First-principles data

crystal, symmetry, functional, calculated bandgap energy [eV], observed
wurtzite BeO, No. 186, r²SCANh, 9.56, band gap 10.6 eV